DFT results

Within HSE06, Li2S2 (dilithium disulfide) (Pnnm, No. 58) is found to have a calculated direct band gap of 3.26 eV.